{"compound": "Si", "system": "gallium-boron pair (GaSi–BSi), μ_tot(q = 0) = 0 μB, μ_tot(q = -1) = 1 μB", "method": "HSE06", "remark": "the spin is unsure", "ΔQ in the one-dimensional configuration coordinate diagram (0/-1) [amu^½ Å]": 4.04, "largest single-atom relaxation between charge states 0 and -1 [Å]": 0.45}